{"formula": "CuBi2SbO6", "sg": "No. 14", "xc": "r2SCAN meta-GGA", "shortest Cu–O bond length [angstrom]": 1.92, "shortest Sb–O bond length [angstrom]": 1.97, "shortest Bi–O bond length [angstrom]": 2.28}
{"formula": "Y2SrGeN4", "sg": "No. 63", "xc": "r2SCAN meta-GGA", "shortest Ge–N bond length [angstrom]": 1.82, "shortest Y–N bond length [angstrom]": 2.29, "shortest Sr–N bond length [angstrom]": 2.73}
{"formula": "As3P", "sg": "Cmcm", "xc": "r2SCAN meta-GGA", "shortest As–P bond length [angstrom]": 2.35, "As–As nearest-neighbor distance [angstrom]": 2.47}
{"formula": "Cu2AgGeSe4", "sg": "No. 121", "xc": "r2SCAN meta-GGA", "shortest Cu–Se bond length [angstrom]": 2.40, "shortest Ge–Se bond length [angstrom]": 2.40, "shortest Ag–Se bond length [angstrom]": 2.61}
{"formula": "GaMn4Ge3", "sg": "No. 146", "xc": "r2SCAN meta-GGA", "shortest Mn–Ge bond length [angstrom]": 2.49, "shortest Mn–Ga bond length [angstrom]": 2.55}
{"formula": "Pt8RhNi2", "sg": "No. 2", "xc": "r2SCAN meta-GGA", "shortest Ni–Pt bond length [angstrom]": 2.63, "Pt–Pt nearest-neighbor distance [angstrom]": 2.68, "shortest Rh–Pt bond length [angstrom]": 2.70}
{"formula": "Ag2NdTlS3", "sg": "No. 62", "xc": "r2SCAN meta-GGA", "shortest Ag–S bond length [angstrom]": 2.53, "shortest Nd–S bond length [angstrom]": 2.83, "shortest Tl–S bond length [angstrom]": 3.18}
{"formula": "HfCu2K2Te4", "sg": "No. 12", "xc": "r2SCAN+rVV10", "shortest Cu–Te bond length [angstrom]": 2.63, "shortest Hf–Te bond length [angstrom]": 2.90, "shortest K–Te bond length [angstrom]": 3.43}